Computed values

* Si(111), with one H on each top Si atom, reaction Si-H* + Ti(NMe2)4 → Si-Ti(NMe2)3* + HNMe2 (ligand exchange on a hydrogen-ended surface), 1.15 nm² cell: r2SCAN+rVV10 newly formed Ti–Si bond distance in the final state 2.73 Å